Simulation summary

| Compound | Symmetry | Case | Method | Remark | Result |
|---|---|---|---|---|---|
| gas-phase dissociative ionization e⁻ + TaCl4(SMe) → TaCl4 + SMe⁺ (rearranged) + 2 e⁻ | - | - | CCSD(T)//ωB97X-D3(BJ) | not checked against measurements | thermodynamic threshold (T = 0 K) 10.67 eV |
| Si(100)(2×1) with two H atoms per dimer (one on each Si) | - | etch step (*Si)2(*SiH)SiH + H(g) → (*Si)(*SiH)SiH2 + *Si• (H• breaking the Si-Si back bond; biaxially strained by +2%), computational cell spanning 1.23 nm² in the surface plane | r2SCAN+rVV10 | not checked against measurements | ΔE_rxn from isolated reactants to product -1.04 eV |
| tetragonal PbTiO3 | P4mm | interstitial Mn | r2SCAN with HSE06 band edges | a lower state may be missing; a further charge may be stable | maximum stable charge state 3 e; lowest stable charge state 0.00 e |
| amorphous In-Ga-Zn oxide (In:Ga:Zn = 2:3:1) | - | O atom (bonded to 3 In and 1 Zn; 3.80 Å from the defect) at an O vacancy with one H 3.0 Å away (charge -1; as H on metal; the missing O was bonded to 2 Ga and 1 Zn; the metals nearest to the vacant site are Zn at 1.8 Å, In at 2.0 Å, In at 2.5 Å, Ga at 3.3 Å and Ga at 3.5 Å) | HSE06 on r2SCAN geometries | such values missed their lab check; a learned potential made the glass; metals trap two of the electrons, and in HSE06 such forms are almost never as stable as charge +1; includes a lasting rearrangement of the glass | oxygen-17 quadrupolar coupling C_Q 3.62 MHz |
| In-Ga-Zn oxide (amorphous, 2:1:2 metal atomic ratio) | - | O atom (bonded to 1 In, 2 Ga and 1 Zn; 2.91 Å from the defect) at an O vacancy with one H 3.5 Å away (charge -1; as H on metal; the missing O was bonded to 1 In, 1 Ga and 1 Zn; the metals nearest to the vacant site are Zn at 1.7 Å, In at 1.9 Å, In at 2.4 Å, Zn at 3.3 Å and In at 3.4 Å) | HSE06 on r2SCAN geometries | such values missed their lab check; a learned potential made the glass; it may ionize in a larger cell; metals trap two of the electrons, and in HSE06 such forms are almost never as stable as charge +1 | oxygen-17 quadrupolar coupling C_Q 1.79 MHz |
| the gas-phase dissociative ionization e⁻ + Cr(CO)4(OH2) → Cr(CO)3(OH2) + CO⁺ + 2 e⁻ | - | - | r2SCAN-D4//ωB97X-D3(BJ) | not checked against measurements | thermodynamic threshold (T = 0 K) 15.61 eV |
| gas-phase reaction WO(NH2)F3 + NH3 → WO(NH2)2F2 + HF | - | - | ωB97X-D3(BJ) | - | newly formed W–N bond distance in product 1 1.92 angstrom; Mayer bond order of the new W-N bond in the first product 1.26; q_Hirshfeld(W) in product 1 0.84 e; H-F bond length in the second product (bond formed by the reaction) 0.93 angstrom; Mayer bond order (MBO) of the newly formed H–F bond in the second product 0.97 |
| the reaction H2* → 2 H* on Si-terminated tetragonal WSi2(112) precovered with 7.2 F per nm² | - | 1.24 nm² cell | optB88-vdW//rev-vdW-DF2 | the same calculation in rev-vdW-DF2 missed its lab check on clean surfaces' barriers; the surface itself rearranges; may include a further rebuilding of the surface | activation barrier relative to the adsorbed reactant 1.12 eV; activation barrier for the back reaction starting from separately adsorbed products 1.52 eV; apparent activation barrier, referenced to the gas-phase reactant 1.00 eV; ΔE_TS relative to the clean surface (gas-phase reference for both) 0.36 eV |
| In-Ga-Zn oxide (amorphous, 5:1:6 metal atomic ratio) | - | Ga atom (bonded to 4 O; 3.71 Å from the defect) at interstitial H (charge -1; as H on metal; nearest metals Zn at 1.6 Å, In at 2.6 Å, Zn at 2.7 Å, Ga at 3.1 Å and Zn at 3.1 Å) | DFT-r2SCAN | such values missed their lab check; a learned potential made the glass; usually not the lowest form at this charge; includes a lasting rearrangement of the glass; the sign means little, as η is near 1 | ⁷¹Ga quadrupolar coupling constant C_Q 23.5 MHz; quadrupole asymmetry parameter η 0.91 |
| S-adsorbed Ru(10-10) (θ = 1.1 S/nm², initially adsorbate-free surface) | - | reaction H2S(g) → S(surface) + H2(g), simulation cell with a 0.92 nm² cross-section parallel to the surface | rev-vdW-DF2//r2SCAN+rVV10 | r2SCAN+rVV10 missed its lab check; r2SCAN+rVV10's magnetism here may be an artefact | coverage-averaged reaction energy, 0 → this coverage -2.83 eV |
| substitutional platinum on an iridium site in a-Ir45Ta55 | - | arithmetic mean over sites | DFT-r2SCAN | a learned potential made the glass | Bader effective charge of Pt, positive for electron loss -1.19 e; V_Bader(Pt) 18.9 Å^3; atomic magnetic moment of Pt 0 μB; nearest-neighbor distance of Pt 2.65 angstrom |
| β-gallium(III) oxide | - | N_{O}–Vac_{Ga} center, 4 O around the Ga site (mean 1.84 Å) and 3 Ga around the O site (mean 1.87 Å), M = 1 μ_B for charge -1, 0 μ_B for charge -2, charge -1 in its metastable form | r2SCAN + one-dimensional multiphonon theory with HSE06 coupling | one charge is never the lowest (negative U); such values missed their lab check badly, and real capture can be far faster | direct NMP electron capture cross section, 300 K, charge state -1 3.6e-17 cm² |
| a-GaZnO (Ga:Zn = 1:2) | - | O atom (bonded to 2 Ga and 1 Zn at 1.86 to 1.96 Å) (the lower in coupling of 2 such), defect-free, melt-quenched sample 5 | HSE06 on r2SCAN geometries | such values missed their lab check; a learned potential made the glass | oxygen-17 quadrupolar coupling C_Q 5.05 MHz |
| clean (001) face of HfO2 in the monoclinic phase | - | Si atom (in Cl4Si2; bonded to 2 Cl and Si, and to O of the surface; one of 2 alike) of reacted Si2Cl6 (split into Cl4Si2 (on O) and 2 × Cl (on Hf)), at a coverage of 0.95/nm² | r2SCAN ΔSCF on r2SCAN+rVV10 geometries | not checked against measurements; the surface is metastable, as it has a lower form; other products may be lower | Si 2p3/2 BE shift (reference: Si attached to Si and 3 Cl in Si2Cl6 vapor) -2.06 eV; initial-state Si 2p3/2 CLS vs. Si with 3 Cl and one Si as nearest neighbors in Si2Cl6 vapor -1.22 eV; Si 2p3/2 final-state shift vs. Si with 3 Cl and one Si as nearest neighbors in Si2Cl6 vapor -0.84 eV |
| CHF3 adsorbed on bare hexagonal La2O3(0001) | - | coverage 0.83 per nm², intact | r2SCAN+rVV10 | - | sum of the net atomic Bader charges over the adsorbate -0.03 e; adsorbate-induced shift of the vacuum level 0.04 eV |
| oxygen vacancy near the a-La2O3/a-HfO2 interface | - | site with 2 Hf and 2 La neighbors in amorphous HfO2, 0.5 Å away from interface 1 | DFT-HSE06 | one site in one model; this method missed its lab check; includes rebonding | vertical trap level E_T − E_V(a-La2O3) for charge +1 → 0 4.60 eV; E(q = 0, geometry of q = +1) − E(q = 0, relaxed geometry) 0.98 eV; vertical trap level E_T − E_V(a-La2O3) for charge 0 → +1 2.51 eV; E(q = +1, geometry of q = 0) − E(q = +1, relaxed geometry) 1.11 eV; configuration coordinate displacement ΔQ for the +1/0 transition 8.1 amu^½ Å |
| a-InGaO (In:Ga = 3:1) | - | O atom (bonded to 2 In and 1 Ga at 1.90 to 2.18 Å) (the lower in coupling of 2 such), defect-free, melt-quenched sample 8 | DFT-r2SCAN | such values missed their lab check; a learned potential made the glass; the sign means little, as η is near 1 | oxygen-17 quadrupolar coupling C_Q -3.09 MHz; quadrupole asymmetry parameter η 0.99 |
| Ge(111) surface with each topmost Ge atom bonded to one H atom | - | etch step (*Ge)GeH2Cl + HF(g) + H2O(g) → *GeH + GeH2ClF(g) + H2O(g) (HF breaking the last Ge-Ge back bond, with H2O as the proton's relay), computational cell spanning 1.25 nm² in the surface plane | r2SCAN+rVV10 | - | zero-point contribution to the activation barrier measured from the adsorbed reactant 0.01 eV; ZPE(TS) − ZPE(separated reactants) 0.16 eV; zero-point correction ΔE_ZPE to the adsorption energy of the co-adsorbed reactant pair 0.15 eV; zero-point vibrational energy (ZPVE) correction to the reaction energy, with reactants and products at infinite separation 0.00 eV |
| hydroxylated α-Al2O3(0001) termination with 15.3 μ-OH/nm² | - | surface O atom (bonded to H and 2 Al, and to Zr of the adsorbate; donating 2 H bonds to O; level with the adsorbate-free surface's top heavy atom) beside the adsorbed product of the step O-H* + Zr(NEtMe)4 → O-Zr(NEtMe)3* + HNEtMe, at a coverage of 0.73/nm² | r2SCAN+rVV10 | the product may have lower forms | oxygen–hydrogen bond length 0.98 angstrom; shortest O–Al bond length 1.84 angstrom; longest O–Al bond length 2.03 angstrom; surface–adsorbate O–Zr bond length 2.45 angstrom; H-to-acceptor separation in the shortest hydrogen bond donated to oxygen 2.04 angstrom |
| dititanium nitride (Ti2N) | P42/mnm | point defect P_{i}, most stable site, P replaces N and kicks it off its lattice site, P bonded to 6 Ti, displaced N off-lattice | DFT-r2SCAN | - | P vibrational energy ħω (lowest of three modes, frozen host lattice) 48 meV; second-lowest of the three local vibrational mode energies of P (host atoms fixed) 59 meV; ħω_max of the three P modes (fixed host) 61 meV |
| 5-layer stack of H-MoTe2 in AbA BcB CaC BcB CaC stacking | - | sites labeled bottom to top, uppercase for anions and lowercase for cations | rev-vdW-DF2 | not checked against measurements | VBM relative to the vacuum level above -5.024 eV; conduction band edge E_c relative to the vacuum level on the upper side -4.208 eV |
| a-SiO2 terminated by OH at an areal density of 4.1 nm⁻² | - | band of the wag of CH2 bonded to C and N (2 modes per cell) at the reacting site after the step O-H* + SiMe3(NC4H8) → O-SiMe2(NC4H8)* + CH4, cell covering 1.5 square nanometres | r2SCAN+rVV10 | one small patch, and a learned potential made the glass; the product may have lower forms | relative weight of the specified vibration in the band 68 % |
| polar orthorhombic (Pca21) Hf0.5Zr0.5O2 with Be on 3.12% of the cation sites and compensating vacancies on 1.56% of the O sites | - | (111) film at -2% biaxial strain, one quasi-random Zr16Hf15BeO63 cell, uniform polarization reversal with the polar and spacer layers swapping roles | HSE06 on r2SCAN+rVV10 geometries | - | theoretical E_gap (at the transition state) 5.63 eV |
| a-InZnO (In:Zn = 1:3) | - | O atom (bonded to 2 In and 2 Zn; 3.12 Å from the defect) at interstitial H (charge +1; as a hydroxyl; nearest metals Zn at 2.2 Å, Zn at 2.5 Å, In at 2.7 Å, In at 2.8 Å and Zn at 2.8 Å) | DFT-r2SCAN | such values missed their lab check; a learned potential made the glass | oxygen-17 quadrupolar coupling C_Q 1.56 MHz; quadrupole asymmetry parameter η 0.63 |
| gas-phase formation of ScBr2I and SiH2BrI from ScBr3 and SiH2I2 via ligand exchange | - | - | PW6B95-D3(BJ)//ωB97X-D3(BJ) | not checked against measurements | ΔH‡(298 K) relative to separated reactants on the singlet surface 3.7 kJ/mol |
| interstitial H in amorphous In-Ga-Sn-Zn oxide (In:Ga:Sn:Zn = 2:1:1:2) | - | mean over 3 sites with 2 Zn around the site | DFT-HSE06 | a learned potential made the glass; not checked against measurements; in r2SCAN it would probably ionise first at some sites | min. hopping barrier (single hop), H moving among metals, charge state -1 0.92 eV |
| 4H-silicon carbide | P63mc | B_{C}–Ge_{Si} center, 4H polytype, charge +1, spin 1, on the hexagonal site of Si and the quasi-cubic site of C, about C1 symmetry, nucleus: B with 3 Si at 1.93 to 2.00 Å and 1 Ge at 2.04 Å, part of the defect and with the most spin | DFT-HSE06 | the ground state is unsure; in a test radical the isotropic part was over 25% off the all-electron value | boron-11 hyperfine tensor eigenvalue closest to zero -12.5 MHz; intermediate-magnitude principal value of the ¹¹B hyperfine tensor 16.3 MHz; ¹¹B principal hyperfine component A_zz (largest in magnitude) 19.6 MHz; core-polarization correction to the ¹¹B Fermi-contact hyperfine coupling -26.8 MHz |
| Ru(EtCp)2 adsorbed on GaN(0001), with NH2 on three in four of the top Ga atoms and NH3 on the rest | - | molecular adsorption, coverage 0.95 nm⁻² | HSE06-D3//r2SCAN+rVV10 | not checked against measurements; the slab has an unscreened polarization field | adsorption energy (negative if bound) -0.84 eV |
| In-Ga-Zn oxide (amorphous, 4:1:1 metal atomic ratio) | - | O atom (bonded to 4 In; 3.61 Å from the defect) at interstitial H (charge -1; as a hydroxyl; nearest metals In at 2.5 Å, In at 2.7 Å, In at 2.8 Å, In at 3.2 Å and In at 3.3 Å) | HSE06 on r2SCAN geometries | such values missed their lab check; a learned potential made the glass; metals trap two of the electrons, and in HSE06 such forms are almost never as stable as charge +1; includes a lasting rearrangement of the glass; the sign means little, as η is near 1 | oxygen-17 quadrupolar coupling C_Q -2.54 MHz |
| MgO | Fm-3m | F on O's site next to a vacancy of Mg, charge +1, spin 1, about Cs symmetry, nucleus: O with 5 Mg at 2.13 to 2.24 Å, 2.96 Å from the atom with the most spin | PBEsol on HSE06 geometries | HSE06, which gave the structure, may spread the hole too far | ¹⁷O hyperfine coupling (A_xx + A_yy + A_zz)/3 -11.0 MHz; ¹⁷O anisotropic hfi parameter (A∥ − a)/2 -31.1 MHz; ¹⁷O C_Q -7.16 MHz; spin density integrated over the atom's Voronoi cell 0.461 electrons |
| TiB2 | P6/mmm | Nb on Ti's site, rich limits set by the pure elements or spontaneous vacancies, ignoring other compounds | DFT-r2SCAN | not checked against measurements; may not be converged with the cell's size | solution energy of Nb under Ti-rich conditions, relative to bulk Nb 0.84 eV; solution energy of Nb under B-rich conditions, relative to bulk Nb -2.52 eV |
| gas-phase formation of WH2(O)Cl2 and SiH3Cl from WH(O)Cl3 and SiH4 via ligand exchange | - | - | ωB97M-V//ωB97X-D3(BJ) (ωB97X-V for some structures) | - | κ_Eckart (highest TS, 100 °C) 1; κ_Eckart (highest TS, 200 °C) 1; κ_Eckart (highest TS, 300 °C) 1; κ_Eckart (highest TS, 400 °C) 1 |